[r2SCAN+rVV10+SOC] IrCr₂ (Cmcm), [100], [010] shear strain component = +3.38%: average DOS within approximately ±0.2 eV of the Fermi level = 1.032 states/eV per atom, total energy per atom referenced to zero strain = 6.632 meV atom⁻¹, σ_shear = 5.032 GPa